First-principles data

crystal	space group	case	functional	remark	result
SiC	P63mc	Sc on Si's site at the threading edge (a-type) dislocation, 4H polytype, Burgers vector 1/3⟨11-20⟩, line along [0001], glide plane (1-100), lowest core structure found, one defect per 10.1 Å of line	r²SCAN	not checked against measurements	ε(0/-1) − E$_{VBM}$,bulk at the core 0.74 eV; ε(0/-1) − E$_{VBM}$ in the bulk 0.20 eV
GaAs	No. 216	F interstitial at the Ga core of the perfect 60° dislocation, Burgers vector 1/2⟨110⟩, line along ⟨110⟩, glide plane (111), core structure: glide set, with a 5/7 ring and a single period, one defect per 16.0 Å of line	r²SCAN	not checked against measurements; includes the potential of a charged line, which depends on the cell	ε(0/-1) − E$_{VBM}$,bulk at the core 0.27 eV
C	No. 227	Sn substituting for C at the 30° Shockley partial, Burgers vector 1/6⟨112⟩, line along ⟨110⟩, glide plane (111), core structure: glide set, with its core atoms paired along the line, one defect per 10.1 Å of line	r²SCAN	not checked against measurements	ε(0/-1) − E$_{VBM}$,bulk at the core 3.42 eV; ε(-1/-2) − E$_{VBM}$,bulk at the core 3.69 eV
GaSb	No. 216	Sb-site S in the core of the 90° Sb-core Shockley partial, Burgers vector 1/6⟨112⟩, line along ⟨110⟩, glide plane (111), core structure: glide set, with the double-period reconstruction, one defect per 17.3 Å of line	r²SCAN	not checked against measurements; includes the potential of a charged line, which depends on the cell	ε(-1/-2) − E$_{VBM}$,bulk at the core 0.27 eV; ε(-2/-3) − E$_{VBM}$,bulk at the core 0.30 eV
Si	No. 227	Hf substituting for Si at the 90° Shockley partial, Burgers vector 1/6⟨112⟩, line along ⟨110⟩, glide plane (111), core structure: glide set, with the double-period reconstruction, one defect per 15.4 Å of line	r²SCAN	not checked against measurements	ε(0/-1) − E$_{VBM}$,bulk at the core 0.54 eV
AlN	No. 186	interstitial oxygen at an undissociated basal-plane screw dislocation, Burgers vector 1/3⟨11-20⟩, line along ⟨11-20⟩, core structure: shuffle set, in the middle of a six-membered ring, one defect per 12.4 Å of line	r²SCAN	not checked against measurements	ε(+1/0) − E$_{VBM}$,bulk at the core 1.22 eV; ε(0/-2) − E$_{VBM}$,bulk at the core 3.96 eV; ε(+2/+1) − E$_{VBM}$ in the bulk 1.15 eV; ε(+1/0) − E$_{VBM}$ in the bulk 1.27 eV; ε(0/-2) − E$_{VBM}$ in the bulk 2.70 eV
InP	F-43m	As on In's site at the In core of the 90° Shockley partial, Burgers vector 1/6⟨112⟩, line along ⟨110⟩, glide plane (111), core structure: glide set, with the double-period reconstruction, one defect per 16.7 Å of line	r²SCAN	not checked against measurements; includes the potential of a charged line, which depends on the cell	ε(+2/+1) − E$_{VBM}$,bulk at the core 0.88 eV; ε(+1/0) − E$_{VBM}$,bulk at the core 1.00 eV